DFT results

Calculations on ordered In0.2Al0.8P0.6Sb0.4(11-20) in R3m, no. 160 (4.1 Å film) with r²SCAN yield an ionization potential of 5.75 eV.
With GAM, we obtain for ordered Mg0.5Zn0.5Se(100) in Pna2_1, no. 33 (10.6 Å film) an ionization potential of 5.86 eV.
With GGA-PBEsol, we obtain for CsLi2Sb(100) in Pmmn, no. 59 (4.8 Å film) an ionization potential of 2.79 eV.
With r²SCAN, we obtain for Ag2CdSiSSe3(010) in Cm, no. 8 (12.2 Å film) an ionization potential of 5.92 eV.